First-principles data

formula & method & remark & result \\
\hline
Ta(110) on NaTaO3(001) (orthorhombic perovskite structure) & r²SCAN+rVV10 with HSE06 band edges & - & electron injection barrier 0.0711 eV \\
monolayer PtTe2 on Pt(110) & r²SCAN+rVV10 with HSE06 band edges & the sheet didn't stay whole; this method failed a lab check: a barrier's change between two contacts, against spectra & electron injection barrier 1.03 eV; hole injection barrier -0.382 eV \\
P63/mmc NiSb(10-11) on F-43m ZnSe(100) & r²SCAN+rVV10 with HSE06 band edges & this method failed a lab check: a barrier's change between two metals on one substrate & electron injection barrier 1.25 eV; hole injection barrier 1.09 eV \\
Fm-3m HfN(100) on Pmc21 AlGaN2(010) [wurtzite (10-10)] & r²SCAN+rVV10 with HSE06 band edges & this method failed a lab check: a barrier's change between two metals on one substrate & electron injection barrier 2.19 eV; hole injection barrier 2.19 eV \\
TaN(10$\bar{1}$0) [P$\bar{6}$2m]/BaF$_{2}$(111) stack & r²SCAN+rVV10 with HSE06 band edges & this method failed a lab check: a barrier's change between two metals on one substrate & electron injection barrier 2.18 eV; hole injection barrier 6.65 eV \\
single-layer WSSe (S side down)/NbSe$_{2}$ interface & r²SCAN+rVV10 with HSE06 band edges & this method failed a lab check: a barrier's change between two contacts, against spectra & electron injection barrier 1.45 eV; hole injection barrier 0.479 eV \\
Pb(111)–K2NiF4-structured Sr$_{2}$TiO$_{4}$(001) interface & r²SCAN+rVV10 with HSE06 band edges & - & electron injection barrier 0.904 eV \\
single-layer α-In$_{2}$Se$_{3}$ (tetrahedral In down)/Tl(0001) interface & r²SCAN+rVV10 with HSE06 band edges & this method failed a lab check: a barrier's change between two contacts, against spectra & electron injection barrier 0.0426 eV; hole injection barrier 1.50 eV \\
V(110) on LaScO3(001) (orthorhombic perovskite structure) & r²SCAN+rVV10 with HSE06 band edges & - & electron injection barrier 1.13 eV \\
Au(111)/NdRhO$_{3}$(100) stack & r²SCAN+rVV10 with HSE06 band edges & this method failed a lab check: a barrier's change between two metals on one substrate; 4f levels left out & electron injection barrier 1.22 eV; hole injection barrier 1.04 eV \\
Cmcm YGe(111) on Fm-3m CaO(100) & r²SCAN+rVV10 with HSE06 band edges & this method failed a lab check: a barrier's change between two metals on one substrate & electron injection barrier 1.81 eV; hole injection barrier 3.50 eV \\
Pm-3m LaSn3(110) on P63/mmc WS2(0001) & r²SCAN+rVV10 with HSE06 band edges & this method failed a lab check: a barrier's change between two metals on one substrate & electron injection barrier 0.390 eV; hole injection barrier 1.11 eV \\
Zr5Ge3 on SiGe(001) & r²SCAN with HSE06 band edges & - & electron injection barrier 0.467 eV; hole injection barrier 0.568 eV \\
Sn/In$_{2}$AsP(001) Schottky junction & r²SCAN with HSE06 band edges & this method failed a lab check: a barrier's change between two contacts on one III–V crystal; this method failed a lab check: a barrier's change between two nitrides or other such compounds on Si or Ge & electron injection barrier -0.316 eV; hole injection barrier 1.07 eV \\
Ga(111)/rhombohedral GeTe(11$\bar{2}$0) stack & r²SCAN+rVV10 with HSE06 band edges & this method failed a lab check: a barrier's change between two metals on one substrate & electron injection barrier 0.508 eV \\
Cu(111)/PbF$_{4}$(001) stack & r²SCAN+rVV10 with HSE06 band edges & this method failed a lab check: a barrier's change between two metals on one substrate & electron injection barrier -0.106 eV; hole injection barrier 3.86 eV \\